DFT results

Crystal & Space group & Theory & Computed widest gap near the Fermi level [eV] & Computed gap between filled and empty levels [eV] \\
\hline
Cd$_3$HgZn$_2$Te$_6$ & P3m1 & r²SCANh & 1.261 & 1.261 \\